## amorphous SiO2 with 4.1 OH per nm², reaction [C5H8O2]H* + RuO4 → [C5H8O2]ORuO2(OH)* at a full inhibitor layer of pivalic acid (bound by tBuCOOH + OH* → C5H9O2* + H2O; 2.8 per nm²), less one molecule per cell,, 1.45 nm² cell, gas at 10 Pa
transition-state theory on r2SCAN+rVV10 results
remark: not checked against measurements; one patch of a glass that a learned potential made; the slab has a lower form; with estimated vibrations
common logarithm of the net per-site reaction rate in s⁻¹ at 150 °C, competition from other reactions ignored: -8.6
common logarithm of the net per-site reaction rate in s⁻¹ at 250 °C, competition from other reactions ignored: -6.8
common logarithm of the net per-site reaction rate in s⁻¹ at 350 °C, competition from other reactions ignored: -5.6

## bare Ru(0001) surface, reaction HfI4 → HfI3* + I* at a full inhibitor layer of pyridine (bound by pyridine → pyridine*; 2.5 per nm²), less one molecule per cell,, 1.57 nm² cell, gas at 10 Pa
transition-state theory on optB88-vdW//r2SCAN+rVV10 results
remark: not checked against measurements; other bonds change too; the inhibitors move aside, over an unknown barrier; the product can fall back, so it assumes a further step that takes 1 s; with estimated vibrations
common logarithm of the net per-site reaction rate in s⁻¹ at 150 °C, competition from other reactions ignored: -1.2
common logarithm of the net per-site reaction rate in s⁻¹ at 250 °C, competition from other reactions ignored: -0.9
common logarithm of the net per-site reaction rate in s⁻¹ at 350 °C, competition from other reactions ignored: -0.6

## amorphous HfO2 with 6.7 OH/nm², reaction O-[C6H11]* + HfCl4 → O-HfCl3* + [C6H11]Cl at a full inhibitor layer of 3-hexyne (bound by hexyne + H* → C6H11*; 2.5 per nm²), less one molecule per cell,, 1.19 nm² cell, gas at 10 Pa
transition-state theory on HSE06-D3(BJ)//r2SCAN+rVV10 results
remark: not checked against measurements; one patch of a glass that a learned potential made; with estimated vibrations
common logarithm of the net per-site reaction rate in s⁻¹ at 150 °C, competition from other reactions ignored: -11.8
common logarithm of the net per-site reaction rate in s⁻¹ at 250 °C, competition from other reactions ignored: -7.1
common logarithm of the net per-site reaction rate in s⁻¹ at 350 °C, competition from other reactions ignored: -3.8

## bare W(110) surface, reaction C3H7Si* → C3H7* + Si* at a full inhibitor layer of trichloro(propyl)silane (bound by Si(nPr)Cl3 → SiC3H7* + 3 Cl*; 1.3 per nm²), 1.48 nm² cell
transition-state theory on r2SCAN+rVV10 results
remark: this method missed its lab check on layers' densities and losses; the product can fall back, so it assumes a further step that takes 1 s; the products may lie far above their lowest places
common logarithm of the net per-site reaction rate in s⁻¹ at 150 °C, competition from other reactions ignored: -15.6
common logarithm of the net per-site reaction rate in s⁻¹ at 250 °C, competition from other reactions ignored: -12.6
common logarithm of the net per-site reaction rate in s⁻¹ at 350 °C, competition from other reactions ignored: -10.6
common logarithm of the net per-site reaction rate in s⁻¹ at 450 °C, competition from other reactions ignored: -9.1

## hydroxylated m-ZrO2(-111) surface (4.5 bridging OH/nm²), reaction HfI4 → HfI3* + I*, 1.33 nm² cell, gas at 10 Pa
transition-state theory on HSE06-D3(BJ)//r2SCAN+rVV10 results
remark: r2SCAN+rVV10 missed its lab check on sticking probabilities; includes a rearrangement of the surface; the product can fall back, so it assumes a further step that takes 1 s
common logarithm of the net per-site reaction rate in s⁻¹ at 150 °C, competition from other reactions ignored: 0.3
common logarithm of the net per-site reaction rate in s⁻¹ at 250 °C, competition from other reactions ignored: 0.3
common logarithm of the net per-site reaction rate in s⁻¹ at 350 °C, competition from other reactions ignored: 0.3
common logarithm of the net per-site reaction rate in s⁻¹ at 450 °C, competition from other reactions ignored: 0.3

## amorphous Si3N4 with 4.3 NH2 and 4.3 NH per 100 Å² of surface, reaction N-H* + Hf(NMe2)4 → N-Hf(NMe2)3* + HNMe2 (Hf(NMe2)4 = tetrakis(dimethylamido)hafnium) at a full inhibitor layer of pivalic acid (bound by tBuCOOH + NH2* → C5H9O2* + NH3; 3.4 per nm²), less one molecule per cell,, 1.16 nm² cell, gas at 10 Pa
transition-state theory on ωB97M-V//r2SCAN+rVV10 results
remark: not checked against measurements; its edge-sharing tetrahedra may be unusually reactive; one patch of a glass that a learned potential made; the slab has a lower form; with estimated vibrations
common logarithm of the net per-site reaction rate in s⁻¹ at 150 °C, competition from other reactions ignored: -24.8
common logarithm of the net per-site reaction rate in s⁻¹ at 250 °C, competition from other reactions ignored: -21.3
common logarithm of the net per-site reaction rate in s⁻¹ at 350 °C, competition from other reactions ignored: -19.0

## amorphous Al2O3 with 7.2 OH/nm², reaction Ru(tmm)(CO)3 → Ru(tmm)(CO)2* + CO (Ru(tmm)(CO)3 = tricarbonyl(trimethylenemethane)ruthenium) at a full inhibitor layer of acetylacetone (enol) (bound by Hacac + OH* → C5H7O2* + H2O; 3.6 per nm²), 1.11 nm² cell, gas at 10 Pa
transition-state theory on rev-vdW-DF2//r2SCAN+rVV10 results
remark: not checked against measurements; a higher saddle may lie on the way; a surface atom is drawn up, over an unknown barrier; an unconfirmed saddle; one patch of a glass that a learned potential made; the slab has a lower form; with estimated vibrations
common logarithm of the net per-site reaction rate in s⁻¹ at 150 °C, competition from other reactions ignored: -28.1
common logarithm of the net per-site reaction rate in s⁻¹ at 250 °C, competition from other reactions ignored: -22.8
common logarithm of the net per-site reaction rate in s⁻¹ at 350 °C, competition from other reactions ignored: -19.2

## bare Cu(111) surface, reaction Hf(NO3)4 → HfN4O12* (with its ring open) at a full inhibitor layer of aniline (bound by aniline → C6H6N* + ½ H2; 5.4 per nm²), 1.48 nm² cell, gas at 10 Pa
transition-state theory on optB88-vdW//r2SCAN+rVV10 results
remark: not checked against measurements; a surface atom is drawn up, over an unknown barrier; an unconfirmed saddle; its electronic state is in doubt; the product can fall back, so it assumes a further step that takes 1 s; with estimated vibrations
common logarithm of the net per-site reaction rate in s⁻¹ at 150 °C, competition from other reactions ignored: -10.5
common logarithm of the net per-site reaction rate in s⁻¹ at 250 °C, competition from other reactions ignored: -11.2
common logarithm of the net per-site reaction rate in s⁻¹ at 350 °C, competition from other reactions ignored: -11.6

## amorphous TiO2 with 4.1 OH/nm², reaction O-H* + TiCl4 → O-TiCl3* + HCl at a full inhibitor layer of aniline (bound by aniline + OH* → C6H6N* + H2O; 2.7 per nm²), 1.46 nm² cell, gas at 10 Pa
transition-state theory on r2SCAN+rVV10 results
remark: not checked against measurements; one patch of a glass that a learned potential made; with estimated vibrations
common logarithm of the net per-site reaction rate in s⁻¹ at 150 °C, competition from other reactions ignored: 1.7
common logarithm of the net per-site reaction rate in s⁻¹ at 250 °C, competition from other reactions ignored: 3.9
common logarithm of the net per-site reaction rate in s⁻¹ at 350 °C, competition from other reactions ignored: 4.2

## TiN(100) (clean surface), reaction Hf(OiPr)4 → C12H27HfO4* + H* (by C-H scission, on the surface's metal atoms; Hf(OiPr)4 = tetraisopropoxohafnium), 1.78 nm² cell, gas at 10 Pa
transition-state theory on rev-vdW-DF2//r2SCAN+rVV10 results
remark: this method missed its lab check on sticking probabilities; assumes that the H is carried off
common logarithm of the net per-site reaction rate in s⁻¹ at 150 °C, competition from other reactions ignored: -7.5
common logarithm of the net per-site reaction rate in s⁻¹ at 250 °C, competition from other reactions ignored: -3.7
common logarithm of the net per-site reaction rate in s⁻¹ at 350 °C, competition from other reactions ignored: -1.1
common logarithm of the net per-site reaction rate in s⁻¹ at 450 °C, competition from other reactions ignored: 0.8